Computed values

| compound | functional | remark | harmonic free energy of adsorption at 10 Pa and 200 °C [eV] | harmonic free energy of adsorption at 10 Pa and 300 °C [eV] | harmonic free energy of adsorption at 10 Pa and 400 °C [eV] |
|---|---|---|---|---|---|
| cyclo[CH2CH2CH2CH2CH2] adsorbed on Al-terminated D023-ZrAl3(110) | r2SCAN+rVV10//rev-vdW-DF2 | the same calculation in rev-vdW-DF2 missed its lab check on binding energies | 0.75 | 0.97 | 1.20 |